Computed values

formula & space group & theory & calculated least direct gap by G0W0 with spin-orbit coupling [eV] & calculated excess of the least direct gap over the band gap by G0W0 with spin-orbit coupling [eV] \\
\hline
Sr2TaN3 & No. 36 & G0W0 from r2SCAN (with r2SCAN's spin-orbit coupling added) & 2.32 & 0.04 \\
TlHBr2 & No. 140 & G0W0 from r2SCAN (with r2SCAN's spin-orbit coupling added) & 3.61 & 0.00 \\
Tl3BO3 (thallium(I) orthoborate) & No. 176 & G0W0 from r2SCAN (with r2SCAN's spin-orbit coupling added) & 2.60 & 0.12 \\
Cs2TlSbI6 & No. 87 & G0W0 from r2SCAN (with r2SCAN's spin-orbit coupling added) & 1.48 & 0.00 \\
Li2HgOBr2 & Cmc21 & G0W0 from r2SCAN (with r2SCAN's spin-orbit coupling added) & 4.87 & 0.04 \\
InHSe2 & No. 36 & G0W0 from r2SCAN (with r2SCAN's spin-orbit coupling added) & 2.24 & 0.00 \\
AgTaO3 (silver tantalate) & No. 167 & G0W0 from r2SCAN (with r2SCAN's spin-orbit coupling added) & 3.63 & 0.04 \\
Zn3(BO3)2 & Pnnm & G0W0 from r2SCAN (with r2SCAN's spin-orbit coupling added) & 5.57 & 0.00 \\
YMg2SbO6 & No. 146 & G0W0 from r2SCAN (with r2SCAN's spin-orbit coupling added) & 6.38 & 0.21 \\
KAgO2 & Cmcm & G0W0 from r2SCAN (with r2SCAN's spin-orbit coupling added) & 3.61 & 0.34 \\
Mg2InSbO6 & No. 146 & G0W0 from r2SCAN (with r2SCAN's spin-orbit coupling added) & 4.90 & 0.11 \\
Na5InO4 & Pmmn & G0W0 from r2SCAN (with r2SCAN's spin-orbit coupling added) & 4.25 & 0.00 \\
RbIrPbH6 & No. 186 & G0W0 from r2SCAN (with r2SCAN's spin-orbit coupling added) & 3.29 & 0.04 \\
Sr2NH (strontium nitride hydride) & No. 166 & G0W0 from r2SCAN (with r2SCAN's spin-orbit coupling added) & 2.98 & 0.00 \\
Rb2PbO2 & No. 2 & G0W0 from r2SCAN (with r2SCAN's spin-orbit coupling added) & 3.46 & 0.00 \\
Ac2O2Te & No. 139 & G0W0 from r2SCAN (with r2SCAN's spin-orbit coupling added) & 3.35 & 0.09 \\
Na2Ba2OTe2 & No. 139 & G0W0 from r2SCAN (with r2SCAN's spin-orbit coupling added) & 3.18 & 0.15 \\
Cs2HgO2 & I4/mmm & G0W0 from r2SCAN (with r2SCAN's spin-orbit coupling added) & 4.19 & 0.09 \\
Na2NbSbO6 & No. 14 & G0W0 from r2SCAN (with r2SCAN's spin-orbit coupling added) & 4.84 & 0.02 \\
alpha-Cs3Sb2Cl9 & P-3m1 & G0W0 from r2SCAN (with r2SCAN's spin-orbit coupling added) & 3.80 & 0.17 \\
Ga3I2Br & No. 8 & G0W0 from r2SCAN (with r2SCAN's spin-orbit coupling added) & 1.46 & 0.00 \\
Ca2AsI & No. 166 & G0W0 from r2SCAN (with r2SCAN's spin-orbit coupling added) & 3.24 & 0.47 \\
NaCl-type potassium bromide & - & G0W0 from r2SCAN (with r2SCAN's spin-orbit coupling added) & 7.40 & 0.00 \\
Te2SeO7 & P-1 & G0W0 from r2SCAN (with r2SCAN's spin-orbit coupling added) & 5.15 & 0.02 \\